Simulation summary

β-Si<sub>3</sub>N<sub>4</sub>(0001) (6.0 NH<sub>2</sub>/nm², 6.0 NH/nm²), N atom (in C4H12N2Si; bonded to 2 C and Si; accepting an H bond from N; one of 2 alike) of the adsorbed product of the step N-SiH(NMe2)2* + H → N-Si(NMe2)2* + H2 (earlier: SiH(NMe2)3 binds at N-H and loses NMe2 as HNMe2), surface coverage 0.67 nm⁻² | PBEsol ΔSCF on r2SCAN+rVV10 geometries (remark: its lab check passed, but had no case like this; the product may have lower forms) | binding energy E<sub>b</sub> of the nitrogen 1s level with respect to the vacuum level of the surface without adsorbates (calibrated to one measured line) 402.81 eV | ΔE<sub>B</sub>(N 1s) relative to the substrate line 2.26 eV
clean Pt(111) single-crystal surface, ordered monolayer of the phosphonic acid C10H6F17O3P (R-PO(OH)2 → RPO3H* + ½ H2, R = 1H,1H,2H,2H-perfluorodecyl), areal density 3.75 nm⁻², 1-molecule supercell | rev-vdW-DF2 (remark: this kind of calculation missed its lab check; such changes were mostly too negative) | overlayer-induced change in work function ΔW 0.01 eV
the gas-phase protolysis Rh(hfac)(CO)2 + HI → RhI(CO)2 + Hhfac, Hhfac: hexafluoroacetylacetone (enol), hfac: hexafluoroacetylacetonate | r2SCAN-D4//ωB97X-D3(BJ) (remark: the same calculation in ωB97M-V missed its lab check on transition metals' reaction enthalpies) | ΔH of reaction at 298 K 58.8 kJ/mol
amorphous oxide with a metal composition of In:Ga:Zn = 3:1:1, O atom (bonded to 3 In and 1 Zn; 2.82 Å from the defect) at an O vacancy with one H 2.7 Å away (charge -1; as H on metal; the missing O was bonded to 4 In; the metals nearest to the vacant site are In at 1.9 Å, In at 2.3 Å, In at 2.6 Å, In at 2.7 Å and In at 2.8 Å) | DFT (r2SCAN) (remark: such values missed their lab check; a learned potential made the glass; it may ionize in a larger cell; metals trap two of the electrons, and in HSE06 such forms are almost never as stable as charge +1) | ¹⁷O quadrupolar coupling constant C_Q -1.30 MHz | asymmetry parameter of the nuclear quadrupole interaction 0.48
AlN(0001) surface with three F atoms per four surface Al atoms, C atom (bonded to 3 H and Al) of intact adsorbed AlMe2Cl, surface coverage 1.00 nm⁻² | HSE06 ΔSCF on r2SCAN+rVV10 geometries (remark: its lab check passed, but had no case like this; the slab has an unscreened polarization field; the slab's own field lowers the top's lines by roughly 0.55 eV against the substrate's; at best metastable, as a reacted form is lower; a bond of the surface opens) | binding energy E<sub>b</sub> of the carbon 1s level with respect to the vacuum level of the surface without adsorbates (calibrated to one measured line) 289.62 eV
As vacancy close to the In<sub>0.5</sub>Ga<sub>0.5</sub>As(110)/Al<sub>2</sub>O<sub>3</sub> interface, 3.1 Å into the In<sub>0.5</sub>Ga<sub>0.5</sub>As from interface 1, the upper (110) face of In<sub>0.5</sub>Ga<sub>0.5</sub>As against Al<sub>2</sub>O<sub>3</sub>, site bonded to 2 Ga + 2 In | HISS (remark: one site in one model; not converged with the cell's size; the same calculation in HSE06 missed its lab check) | effective U for charge state +2 -0.30 eV
hydroxylated wurtzite ZnO(0001) surface with 5.6 OH per nm² in bridge sites, surface Zn atom (bonded to 3 O, and to N of the adsorbate; 1.3 Å below the adsorbate-free surface's top heavy atom) beside reacted trisilylamine (split into H8NSi3 (on O and Zn) and H (on Zn)), surface coverage 0.92 nm⁻² | r2SCAN on r2SCAN+rVV10 geometries (remark: the slab has an unscreened polarization field; other products may be lower) | ground-state q<sub>Bader</sub>(Zn) 1.25 e | Bader charge on core-ionised Zn, counting the hole's positive charge 1.83 e
amorphous oxide with a metal composition of In:Ga:Zn = 1:1:2, O atom (neighbours Ga at 1.87 Å (which has 4 O), Zn at 1.90 Å (3 O), Zn at 2.00 Å (4 O), Zn at 2.38 Å (4 O)), quenched, defect-free, sample ID 5, 1 eV broadening applied, energy calibrant: measured ZnO peak | r2SCAN with half a core hole (remark: not checked against measurements; a learned potential made the glass) | oxygen K-edge photoabsorption cross section at peak 1 of 2 1.60 Mb | absolute height of the 2nd of 2 peaks in the oxygen K-edge absorption spectrum 0.50 Mb
baddeleyite-type hafnium oxide, S-Mg pair (S<sub>O</sub>–Mg<sub>Hf</sub>), charge -1, spin 1/2, on the O site with 3 Hf at a mean 2.08 Å, about C1 symmetry, nucleus: S with 1 O at 2.31 Å, 1 Mg at 2.36 Å and 3 Hf at 2.47 to 2.88 Å, part of the defect and with the most spin | DD-PBE0 on HSE06 geometries (remark: this charge is never the stable one) | e²Qq/h of ³³S -33.6 MHz | local spin population from Voronoi analysis 0.487 electrons
MgZnO<sub>2</sub> (Pmc21) with W replacing 12.5% of the Mg atoms, i.e. 2.6×10²¹ W atoms per cm³, chemically ordered alloy, periodic neutral impurities, r2SCAN lattice of the undoped host, spin-orbit coupling neglected | HSE06 on r2SCAN geometries (remark: not checked against measurements; the host is distorted throughout the cell) | calculated first moment of the majority-spin W d-derived in-gap band, measured from the VBM 2.60 eV | calculated lower band edge of the majority-channel W d gap level with respect to the VBM 2.08 eV | calculated upper band edge of the in-gap W d level (majority spin) above the VB edge 2.84 eV | majority-spin in-gap W d level occupation 100 % | share on W of the majority-spin W d level in the gap 64 %
ordered Mg<sub>0.75</sub>Cd<sub>0.25</sub>Te (space group P-43m, cubic), substitutional Sb impurity at the Mg site (Sb<sub>Mg</sub>), alloy with an ordered atomic arrangement | hybrid DFT (HSE06) | lower end of the stable charge-state range -1 e
Ge(111), with one H on each top Ge atom, reaction Ge-H* + TiCl4 → Ge-TiCl3* + HCl (ligand exchange on a hydrogen-ended surface), 1.25 nm² cell | HSE06-D3(BJ)//r2SCAN+rVV10 (remark: not checked against measurements) | adsorption energy prior to reaction, negative for binding -0.50 eV | E<sub>rxn</sub> (separated products vs. separated reactants) 0.51 eV | pre-desorption reaction energy, from separated reactants to adsorbed products 0.29 eV | desorption energy E<sub>des</sub> (gaseous product) 0.22 eV